Simulation summary

compound & symmetry & functional & result \\
\hline
CuZnPu2O8 & Cmmm & r2SCAN+U & abs(m$_{spin}$) on Cu (SOC) 0.61 μ_B; abs(m$_{spin}$) on Pu (SOC) 1.77 μ_B \\
Sc$_{4}$CoNi$_{2}$Ir & R-3m, rhombohedral & r2SCAN & abs(m$_{spin}$) on Co (SOC) 1.48 μ_B; abs(m$_{spin}$) on Ni (SOC) 0.62 μ_B; abs(m$_{spin}$) on Ir (SOC) 0.19 μ_B; total spin moment M$_{spin}$ with spin–orbit coupling (SOC) 1.99 μB per formula unit \\
Sc2MnIr3Si4 & P-4m2 & r2SCAN & abs(m$_{spin}$) on Mn (SOC) 3.16 μ_B \\
NiTe & P4/nmm, tetragonal & r2SCAN+rVV10 & abs(m$_{spin}$) on Ni (SOC) 0.42 μ_B \\